First-principles data

We ran r2SCAN meta-GGA on CrMoN2 [#156] and found that its average DOS within approximately ±0.2 eV of the Fermi level is 0.502 states/eV per atom. When TaVN2 [#8] is calculated with r2SCAN meta-GGA, the average DOS within approximately ±0.2 eV of the Fermi level is 0.399 states/eV per atom. We ran revTPSS on In2SbBi [#99] ((110) in-plane biaxial strain of +1.2%) (remark: doubtful) and found that its average DOS within approximately ±0.2 eV of the Fermi level is 0.317 states/eV per atom. When PbSi4Ge5 [#119] is calculated with DFT (PBEsol) (remark: doubtful), the average DOS within approximately ±0.2 eV of the Fermi level is 0.066 states/eV per atom. When HfTiC [R3m] (+0.5% biaxial strain in the (0001) plane) is calculated with DFT (PBE), the average DOS within approximately ±0.2 eV of the Fermi level is 0.618 states/eV per atom, the average band velocity magnitude at E_F is 3.140 10⁵ m/s, the energy difference ΔE with respect to the unstrained lattice is 0.738 meV per atom and the mean biaxial stress (tension positive) is 1.665 GPa. When ZrPtGe2 [Pmn21] (+3.6% biaxial strain in the (010) plane, other dimensions held) is calculated with DFT (PBEsol), the average DOS within approximately ±0.2 eV of the Fermi level is 0.433 states/eV per atom, the energy difference ΔE with respect to the unstrained lattice is 39.75 meV per atom and the mean biaxial stress (tension positive) is 9.566 GPa. We ran DFT-LDA on an atomically thin sheet of FeNiO4 and found that its average DOS within approximately ±0.2 eV of the Fermi level is 0.375 states/eV per atom, its spin polarization near the Fermi level is -99.92 % and its largest local spin magnetic moment μ_spin is 1.797 μB. We ran r2SCAN meta-GGA on NbO2 [#136] (lattice fixed to that of VO2) and found that its average DOS within approximately ±0.2 eV of the Fermi level is 0.470 states/eV per atom. We ran DFT-LDA on nickeline (NiAs) [#194] (uniaxial strain ε = +1.5% along [11-20]) and found that its average DOS within approximately ±0.2 eV of the Fermi level is 0.578 states/eV per atom, its energy difference ΔE with respect to the unstrained lattice is 0.979 meV per atom and its tension-positive uniaxial stress is 1.629 GPa. We ran DFT (PBEsol) on VMoN2 [#194] and found that its average DOS within approximately ±0.2 eV of the Fermi level is 0.311 states/eV per atom. We ran RPBE on NiAuGe2 [#31] and found that its average DOS within approximately ±0.2 eV of the Fermi level is 0.484 states/eV per atom. We ran r2SCAN+rVV10 on CoCu [#65] and found that its average DOS within approximately ±0.2 eV of the Fermi level is 0.631 states/eV per atom, its average band velocity magnitude at E_F is 4.530 10⁵ m/s, its spin polarization near the Fermi level is -57.31 % and its largest local spin magnetic moment μ_spin is 1.889 μB. When HfZrN2 [#59] ((001) in-plane biaxial strain of +2%) is calculated with DFT (PBEsol) (remark: doubtful), the average DOS within approximately ±0.2 eV of the Fermi level is 0.282 states/eV per atom. When Li4PdCdPb2 [R3m] is calculated with DFT (PBE), the average DOS within approximately ±0.2 eV of the Fermi level is 0.286 states/eV per atom. We ran r2SCAN meta-GGA on RhCo [R-3m] and found that its average DOS within approximately ±0.2 eV of the Fermi level is 1.045 states/eV per atom, its average band velocity magnitude at E_F is 4.187 10⁵ m/s, its spin polarization near the Fermi level is -63.30 % and its largest local spin magnetic moment μ_spin is 2.150 μB. When La2Sb [#139] is calculated with LDA (VWN), the average DOS within approximately ±0.2 eV of the Fermi level is 1.361 states/eV per atom.